Calculated properties

crystal & space group & theory & E_f [eV per atom] \\
\hline
PtCu3Sn4 & P2/m & DFT-PBE & -0.17 \\